We ran r²SCAN+rVV10 on SbSnTe3 in P2_1/m and found that its density is 6.40 g/cm3, its formation energy with respect to competing phases is 8 meV per atom, its energy of cohesion is 2.93 eV/atom and its Fermi-level density of states is 0.47 per eV per atom.

When rock-salt zirconium carbide is calculated with r²SCAN+rVV10, the density is 6.59 g/cm3, the formation energy with respect to competing phases is -70 meV per atom, the energy of cohesion is 7.88 eV/atom and the Fermi-level density of states is 0.13 per eV per atom. In the lab, ZrC (Fm-3m) shows a density of 6.51 g/cm³ (cubic, NaCl-type, X-ray density) and a cohesive energy of 7.92 eV per atom (cubic, atomization energy from thermochemical data at 298 K).